Simulation summary

V3Cr6Mo3Ge4 (P1) / MACE-MPA-0 (machine-learned potential) / E_mix (ref. Cr3Mo3Ge2 and V3Cr3Ge2, both R32) -2.585 meV/atom